BEEF-vdW gives TaW2Rh (Fm-3m) a computed energy band gap of 0.0 eV.
DD-r2SCANH gives CaPdO3 (P63/mmc) (at 8 GPa) a computed energy band gap of 3.2 eV.
mBEEF gives tetragonal CdK₂O₄Ti (I4̄) (+2.25% shear deformation between [001] and [110]) a computed energy band gap of 3.7 eV.
GW (G₀W₀@r2SCAN) gives trigonal Cd₅SSe₅Zn (P3m1) (-3% (0001) biaxial strain) a computed energy band gap of 1.5 eV.
DFT-HSE06 predicts that tetragonal B₂Fe₂Pt (P4/mbm) has a computed energy band gap of 0.0 eV.
DFT-HSE06 predicts that tetragonal AgAs₂CuN₄ (I4̄) has a computed energy band gap of 1.4 eV.
MS-B86bl gives Li3VSSe3 (R3m) a computed energy band gap of 1.9 eV.
MS1 predicts that monoclinic C₄H₇I₂NTe₂ (Cc) (+3.6% [001] uniaxial strain) has a computed energy band gap of 2.3 eV.
HSE06@PBE predicts that cubic hafnium oxysulfide (P2₁3) (+1.5% [001] uniaxial strain) has a computed energy band gap of 4.1 eV.
DFT-HSE06 gives hexagonal CaOTeZn (P6₃mc) (in the SrZnOTe lattice) a computed energy band gap of 2.5 eV.
GLLB-SC gives Sn3Ge2SiN8 (R3m) (-0.5% uniaxial strain along [1-100]) a computed energy band gap of 1.9 eV.
HSE06+D3(BJ) predicts that C7H12Cl6N6O6 (C2) (at 2 GPa) has a computed energy band gap of 5.4 eV.